Simulation summary

When Sn2AuPt in P-3m1 is calculated with r2SCAN meta-GGA, the plasma energy is 6.36 eV, the root-mean-square Fermi velocity is 8.55 ×10⁵ m/s, the ρλ is 11.3 ×10⁻¹⁶ Ω m², the minimum unscreened plasma frequency is 5.50 eV, the largest principal plasma frequency is 6.75 eV and the ρ0λ along the best axis is 10.4 ×10⁻¹⁶ Ω m². We ran r2SCAN meta-GGA on ZnTa2Ti2 in Fmmm and found that its plasma energy is 4.55 eV, its root-mean-square Fermi velocity is 3.87 ×10⁵ m/s, its ρλ is 9.91 ×10⁻¹⁶ Ω m², its minimum unscreened plasma frequency is 2.79 eV, its largest principal plasma frequency is 5.69 eV and its ρ0λ along the best axis is 6.35 ×10⁻¹⁶ Ω m². When Ga3ZnAg2 in Pmm2 is calculated with r2SCAN meta-GGA, the plasma energy is 7.57 eV, the root-mean-square Fermi velocity is 11.0 ×10⁵ m/s, the ρλ is 10.1 ×10⁻¹⁶ Ω m², the minimum unscreened plasma frequency is 7.33 eV, the largest principal plasma frequency is 7.93 eV and the ρ0λ along the best axis is 9.84 ×10⁻¹⁶ Ω m². We ran r2SCAN meta-GGA on Au2EuGe2 in I4/mmm and found that its plasma energy is 4.61 eV, its root-mean-square Fermi velocity is 6.39 ×10⁵ m/s, its ρλ is 15.2 ×10⁻¹⁶ Ω m², its minimum unscreened plasma frequency is 4.25 eV, its largest principal plasma frequency is 5.26 eV and its ρ0λ along the best axis is 12.0 ×10⁻¹⁶ Ω m².